Q: What does r²SCAN+U give for tetragonal Na2W4O13 (sodium tetratungstate) (I4/mmm, tetragonal)?
A: The ρ_calc is 6.93 g/cm^3 and the signed distance to the hull of all other phases (positive above) is 56 meV atom⁻¹.

Q: What does r²SCAN+rVV10 give for Ga2Te3 (Imm2)?
A: The volume is 31.3 A^3/atom.

Q: What does r²SCAN+rVV10 give for monoclinic Cu3Ni2S12 (P2/m, monoclinic)?
A: The formation energy is -0.25 eV per atom.

Q: What does r2SCAN meta-GGA give for tetragonal F6MgPb2 (I4/mmm, tetragonal)?
A: The volume is 13.4 A^3/atom.

Task: estimate the r2SCAN meta-GGA result for tetragonal As2Cs2Ni (I4/mmm, tetragonal).
Answer: formation energy -0.37 eV per atom

Task: estimate the r²SCAN+rVV10 result for hexagonal BiKLi2 (P63/mmc, hexagonal).
Answer: net magnetic moment μ 0.00 μ_B/atom

Q: What does r²SCAN+U give for hexagonal CsF6V2 (P63/mmc, hexagonal)?
A: The net magnetic moment μ is 0.00 μ_B/atom.

Q: What does r2SCAN meta-GGA give for Li4CoN2 (Pmm2)?
A: The formation energy is -0.23 eV per atom.